At the HSE06+D3(BJ) level, C₄H₁₀N₂S₄ in #14 shows a calculated minimum direct energy gap of 1.635 eV and a harmonic mean of the directional hole effective masses of 1.296 m_0.

According to HSE06+D3(BJ), Sc₂Si₄O₁₁ in #2 (under uniaxial strain of -0.8% in the [100] direction) has a calculated minimum direct energy gap of 5.977 eV.

According to HSE06, Zn₂PbO₃ in #71 (at 2.5 GPa) has a calculated minimum direct energy gap of 2.889 eV and a harmonic mean of the directional hole effective masses of 0.700 m_0.

At the HSE06 level, YbSrTi2O6 in I-42m (at 4 GPa) (remark: 4f levels left out) shows a calculated minimum direct energy gap of 3.905 eV.

According to HSE06, HgCu₂SiS₂TeSe in #1 (under biaxial strain of -3% in the (001) plane) has a calculated minimum direct energy gap of 1.444 eV, a harmonic mean of the directional hole effective masses of 0.611 m_0, a strain energy of 9.661 meV atom⁻¹ and a mean in-plane stress (negative in compression) of -2.342 GPa.

At the rev-vdW-DF2 level, LaSeCl in #59 (constrained to the YSeCl lattice) shows a calculated minimum direct energy gap of 1.871 eV.

At the LDA level, BiInCsH in #156 shows a calculated minimum direct energy gap of 0.152 eV.

At the MS1 level, C₅H₆N₂O₅ in #2 shows a calculated minimum direct energy gap of 2.873 eV.

At the rev-vdW-DF2 level, SnHf₄S₉Se in #156 (at 4 GPa) shows a calculated minimum direct energy gap of 1.288 eV.

According to TPSSh, CdK₂GeSe₄ in #82 has a calculated minimum direct energy gap of 2.449 eV and a median optical excitation energy of 6.027 eV.

According to HSE06, Cd3Zn4S3Te4 in R3m has a calculated minimum direct energy gap of 0.783 eV.

According to HSE06, AlB₄Sb₅ in #44 has a calculated minimum direct energy gap of 0.689 eV.

At the HSE12s level, Sb₂STe₂ in #166 shows a calculated minimum direct energy gap of 0.401 eV.

At the HSE06+D3(BJ) level, C7H4Cl2O in P21 (at 4 GPa) shows a calculated minimum direct energy gap of 3.553 eV.

At the RS-DDH level, C26H10F4S4 in P21/c (at 1.5 GPa) shows a calculated minimum direct energy gap of 3.362 eV.

At the HSE06 level, AcCsS₂ in #194 shows a calculated minimum direct energy gap of 3.788 eV, a G_VRH of 18.85 GPa, a Young's modulus (Voigt–Reuss–Hill average) of 47.96 GPa, an elastic tensor component C11 of 67.95 GPa, an elastic tensor component C12 of 24.64 GPa and an elastic tensor component C13 of 19.24 GPa.